Calculated properties

According to RPBE, trigonal ordered Si<sub>0.5</sub>Sn<sub>0.5</sub> [P-3m1] (remark: doubtful) has a N(E) within ~0.2 eV of E<sub>F</sub> of 0.305 states/eV per atom. At the GGA-PBE level, orthorhombic HfZrNbN<sub>3</sub> [Imm2] (+0.75% biaxial strain parallel to (100)) shows a N(E) within ~0.2 eV of E<sub>F</sub> of 0.343 states/eV per atom, an energy difference ΔE with respect to the unstrained lattice of 2.012 meV per atom and a direction-averaged in-plane stress σ<sub>ip</sub> (positive for tension) of 3.771 GPa. According to r²SCAN, orthorhombic Zr<sub>2</sub>Ti<sub>2</sub>NbN<sub>5</sub> [Immm] (+1.5% biaxial strain parallel to (100)) has a N(E) within ~0.2 eV of E<sub>F</sub> of 0.393 states/eV per atom and a direction-averaged in-plane stress σ<sub>ip</sub> (positive for tension) of 7.711 GPa. At the PW91 level, LiMgAuSn [F-43m] shows a N(E) within ~0.2 eV of E<sub>F</sub> of 0.185 states/eV per atom and a mean magnitude of the group velocity on the Fermi surface of 8.626 10⁵ m/s. At the DFT-LDA level, monoclinic GeSi<sub>3</sub>C<sub>3</sub>Sn [Pm] (-1.6% biaxial strain parallel to (010)) shows a N(E) within ~0.2 eV of E<sub>F</sub> of 0.066 states/eV per atom, an energy difference ΔE with respect to the unstrained lattice of 7.209 meV per atom and a direction-averaged in-plane stress σ<sub>ip</sub> (positive for tension) of -5.380 GPa. According to GGA-PBEsol, orthorhombic WVO<sub>4</sub> [Cmmm] (+1% biaxial strain parallel to (001)) has a N(E) within ~0.2 eV of E<sub>F</sub> of 0.540 states/eV per atom. According to GGA-PBEsol, cubic Cr<sub>3</sub>AlN [Pm-3m] has a N(E) within ~0.2 eV of E<sub>F</sub> of 1.074 states/eV per atom, a VRH shear modulus G of 117.7 GPa, a Young's modulus (Voigt–Reuss–Hill average) of 306.4 GPa, a c<sub>11</sub> of 498.2 GPa, a c<sub>12</sub> of 136.9 GPa and a c<sub>44</sub> of 87.73 GPa. According to GGA-PBEsol, purple plague (gold dialuminide) [Fm-3m] has a N(E) within ~0.2 eV of E<sub>F</sub> of 0.303 states/eV per atom, a mean magnitude of the group velocity on the Fermi surface of 10.88 10⁵ m/s, a VRH shear modulus G of 41.49 GPa, a Young's modulus (Voigt–Reuss–Hill average) of 111.1 GPa, a c<sub>11</sub> of 154.0 GPa and a c<sub>12</sub> of 95.98 GPa.